DFT results

[ωB97X-D3(BJ)] reactant complex of the gas-phase oxygen transfer Ni(CO)3 + N2O → NiO(CO)3 + N2, S = 0: N–O distance (bond broken in the reaction) = 1.18 Å, Mayer bond order of the N–O bond broken in the reaction = 1.87, Ni-O bond distance (bond that forms during the reaction) = 4.35 Å, Mayer bond order for the nickel–oxygen bond established in the course of the reaction = 0.00
[ωB97X-D3(BJ)] gaseous HNO⁺, doublet, cation of: nitroxyl: R_N–O = 1.118 Å, R_N–H = 1.076 Å, angle subtended at N by H and O = 124 °
[ωB97X-D3(BJ)] the transition state of the gas-phase oxygen transfer Pt(CH3)2(cod) + N2O → PtO(CH3)2(cod) + N2, singlet path; cod: 1,5-cyclooctadiene: N-O distance (breaking bond) = 1.68 Å, Mayer bond order for the N-O bond being cleaved = 0.47, r_Pt–O (forming bond) = 2.22 Å, Pt–O Mayer bond order (forming bond) = 0.56
[ωB97X-D3(BJ)] transition state of the gas-phase oxygen transfer Ru(C2H5)Cp(CO) + N2O → RuO(C2H5)Cp(CO) + N2, on the triplet potential energy surface, elementary step 1 of 2: N–O distance (bond broken in the reaction) = 1.24 Å, Mayer bond order of the N–O bond broken in the reaction = 1.34, Ru-O bond distance (bond that forms during the reaction) = 2.27 Å, Mayer bond order for the ruthenium–oxygen bond established in the course of the reaction = 0.27